r²SCAN on HSE06 geometries predicts that the carbon-silicon pair (C_O–Si_Hf) in o-hafnium oxide (#29) (charge +1, spin 1/2, on the O site with 4 Hf at a mean 2.18 Å, about C1 symmetry, nucleus: Hf with 6 O at 1.99 to 2.28 Å and 1 C at 2.35 Å, 2.35 Å from the atom with the most spin) (remark: the electron may be partly the host's own; the isotropic part lacks core polarization) has a ¹⁷⁷Hf isotropic hyperfine parameter a_iso of -12.3 MHz and a ¹⁷⁷Hf anisotropic hyperfine parameter b (A∥ = a + 2b) of -0.88 MHz.